| compound | system | functional | remark | result |
|---|---|---|---|---|
| HfO₂(1̄11) (monoclinic, clean surface) | O atom (in C9H21O3Ti; bonded to C and Ti, and to Hf of the surface; one of 2 alike) of the adsorbed product of the step Ti(OiPr)4 → Ti(OiPr)3* + OiPr*, coverage 0.76 × 10¹⁴ cm⁻² | r²SCAN+rVV10 | the product may have lower forms | bond length O-C 1.45 Å; bond length O-Ti 1.88 Å; bond length O-Hf (to the surface) 2.25 Å; height above the adsorbate-free surface's top heavy atom 1.1 Å |
| gas-phase ligand exchange Ti(CH3)2Cp2 + AlCl3 → Ti(CH3)2CpCl + AlCpCl2 | - | ωB97X-D3(BJ) | - | Ti-Cl distance (new bond in the first product) 2.23 Å; Ti-Cl Mayer bond order (new bond in the first product) 1.08; Hirshfeld charge on the Ti in the first product 0.40 e; Al-C distance (new bond in the second product) 2.19 Å; Al-C Mayer bond order (new bond in the second product) 2.18; Hirshfeld charge on the Al in the second product 0.46 e |
| 2×1-reconstructed Si(001) surface with its top layer of Ge, otherwise clean | reaction CH2* → CH* + H* (decomposition of an adsorbed fragment; the group's H moves to a surface Ge atom that is three or more bonds from its site) bridging neighbouring atoms of two dimers in one row (Ge and Ge), computational cell spanning 2.36 nm^2 | RPBE//r²SCAN+rVV10 | r2SCAN+rVV10 missed its lab check on barriers; a state with two lone dangling bonds may have a lower, spin-polarized form; the surface rearranged as it relaxed | activation barrier 2.41 eV; reverse barrier 0.72 eV |
| S-on-O substitution near the interface between an amorphous HfO₂ overlayer and a MoS₂ monolayer | site in the amorphous HfO₂ film, 1.4 Å off interface 2, CN = 3 (Hf) | r²SCAN+rVV10 | one site in one model; a nearby site is lower; a lower state of another sort isn't counted; includes a wider rearrangement of the stack; the same calculation in HSE06 missed its lab check | effective correlation energy U (charge +2) 2.07 eV |